amorphous Ga-Zn oxide (Ga:Zn = 5:1), Ga atom (bonded to 4 O at 1.82 to 1.95 Å), defect-free, quenched sample 3; LAK on r²SCAN geometries (remark: such values missed their lab check; a learned potential made the glass); C_Q(⁷¹Ga): 24.4 MHz
Ga-Zn-O in the amorphous phase (Ga:Zn at. ratio 2:1), Ga atom (neighbours O at 1.93, 1.97, 1.98, 2.02 and 2.19 Å; H at 1.67 Å; nearest metal Ga at 2.81 Å; 1.67 Å from the defect) at interstitial H (charge -1; as H on metal; nearest metals Ga at 1.7 Å, Zn at 1.8 Å, Ga at 2.2 Å, Zn at 3.0 Å and Ga at 3.1 Å); r2SCAN meta-GGA (remark: such values missed their lab check; a learned potential made the glass; usually not the lowest form at this charge); C_Q(⁷¹Ga): 14.0 MHz; EFG asymmetry parameter η: 0.41
In-Ga-O in the amorphous phase (In:Ga at. ratio 1:2), Ga atom (bonded to 5 O at 1.90 to 1.97 Å), quenched sample no. 8, free of defects; r²SCAN with semicore states (remark: such values missed their lab check; a learned potential made the glass); C_Q(⁷¹Ga): 16.0 MHz
amorphous In-Ga-Zn oxide (In:Ga:Zn = 1:2:1), Ga atom (bonded to 4 O; 3.60 Å from the defect) at an O vacancy holding one H (charge +1; as H on metal; the missing O was bonded to 1 In and 2 Ga; nearest metals Ga at 1.6 Å, Ga at 2.8 Å, In at 2.8 Å, In at 2.9 Å and Zn at 3.2 Å); HSE06 on r²SCAN geometries (remark: such values missed their lab check; a learned potential made the glass); C_Q(⁷¹Ga): 33.0 MHz
In-Ga-O in the amorphous phase (In:Ga at. ratio 1:5), Ga atom (bonded to 4 O; 3.50 Å from the defect) at interstitial H (charge -1; as H on metal; nearest metals Ga at 1.5 Å, Ga at 2.7 Å, Ga at 2.9 Å, In at 3.2 Å and Ga at 3.3 Å); r2SCAN meta-GGA (remark: such values missed their lab check; a learned potential made the glass; usually not the lowest form at this charge; includes a lasting rearrangement of the glass); C_Q(⁷¹Ga): 21.9 MHz; EFG asymmetry parameter η: 0.41
amorphous In-Ga-Zn-O (In:Ga:Zn = 1:4:1), Ga atom (bonded to 4 O; 3.71 Å from the defect) at an O vacancy holding two H (charge +2; as one H on metal and a hydroxyl; the missing O was bonded to 2 Ga and 1 Zn; nearest metals Ga at 1.9 Å, Ga at 2.2 Å, Zn at 2.6 Å, Ga at 3.0 Å and Ga at 3.6 Å); r2SCAN meta-GGA (remark: such values missed their lab check; a learned potential made the glass; the sign means little, as η is near 1); C_Q(⁷¹Ga): 17.5 MHz; EFG asymmetry parameter η: 0.94